DFT results

NiCu (P-6m2); LAK (remark: doubtful: it includes the strain energy of another functional's geometry); ΔE relative to the CuPt-type structure 15.14 meV per atom